{"formula": "Ge", "case": "Al–P complex (AlGe–PGe), C3v-symmetric defect of charge 0, computed at the measured unit-cell dimensions", "xc": "PBEsol", "⟨d(P–Ge)⟩ (defect P, 3 neighbors, 64-site cell, 1 k-point) [angstrom]": 2.406, "defect bond length d_Al-P from a single-k-point calculation in the 64-site supercell [angstrom]": 2.412}